Compound & Symmetry & System & Functional & Result \\
\hline
rhombohedral N3P5Sn4 & R3, rhombohedral & - & hybrid DFT (HSE06) & density of electronic states g(E) within roughly 0.4 eV on either side of the Fermi level 0.112 states/eV per atom \\
tetragonal Al9NiRu2Ti4 & P4mm, tetragonal & +3% strain along the [001] axis, no transverse cell relaxation & HISS & density of electronic states g(E) within roughly 0.4 eV on either side of the Fermi level 0.457 states/eV per atom; strain-induced change in total energy 8.187 meV atom⁻¹; uniaxial normal stress (compression negative) 5.865 GPa \\